Computed values

BLYP run on YScSi2O7 (C2/m) (remark: doubtful: it includes the strain energy of another functional's geometry) finished: formation energy per atom = -3.31 eV/atom
DFT (r2SCAN) run on trigonal SnGeSi4 (P3m1) finished: B0 = 79 GPa